Computed values

1. InGaZnO4 in the amorphous phase, O atom (bonded to 1 In and 2 Ga; 2.89 Å from the defect) at an O vacancy (charge +2; the missing O was bonded to 3 In and 1 Ga; nearest metals In at 2.2 Å, Ga at 2.2 Å, In at 2.4 Å, In at 2.9 Å and Zn at 3.5 Å): r²SCAN (remark: not checked against measurements; a learned potential made the glass; without the cell's charged background, about 0.2 eV higher per unit of positive charge; with the core hole its sign may differ) initial-state O 1s core-level binding energy shift relative to the O average in the defect-free film 0.31 eV, defect-induced initial-state shift in the O 1s binding energy of the same atom 0.30 eV